Calculated properties

1. Ag₂CuPSe₄ (I4̄): GAM (remark: doubtful) direction-averaged hole mass mh (harmonic mean) 0.924 m0
2. sodium nickel chloride NaNiCl₃ (R3̄): PBEsol+U+SOC (remark: doubtful) direction-averaged hole mass mh (harmonic mean) 2.501 m0